Computed values

GW (G0W0 from r²SCAN) run on lithium strontium orthosilicate (space group I-42m, #121) finished: computed smallest direct gap = 8.282 eV
TPSS run on Y6O (space group P-31m, #162) finished: volume per atom = 27.2 Å³/atom
rVV10 run on ordered Ti0.25Zr0.75S1.25Se0.75 (space group P3m1, #156) (remark: doubtful: the gap is so narrow that the bands may be crossed or inverted) finished: computed electronic band gap = 0.09 eV
PET-MAD-S 1.6 (machine-learned potential) run on ordered Sr0.75Ca0.25Br2 (space group I4/mmm, #139), [001] axis strained by +3%, remaining dimensions unchanged finished: strain-induced change in total energy = 6.052 meV atom⁻¹, applied uniaxial stress (σ > 0 for tension) = 1.928 GPa